DFT results

| Formula | Symmetry | System | Functional | Result |
|---|---|---|---|---|
| SbAsTe3 | C2/m, no. 12 | start: r²SCAN | G₀W₀@r2SCAN | lowest direct r2SCAN+G0W0 bandgap 0.94 eV; r2SCAN-based G0W0 direct–fundamental gap difference 0.17 eV |
| BaLa3Y2ScHfO12 | P1 | - | HSE06 | computed direct gap Eg^dir 6.06 eV; computed band gap in the presence of spin-orbit coupling 6.02 eV |
| B2TeS2 | P21/m, no. 11 | - | r2SCAN+rVV10 | volume per atom 18.2 Å3/atom |
| Sn2Nb2O5 | C2/m | - | r2SCAN+rVV10 | volume per atom 16.7 Å3/atom |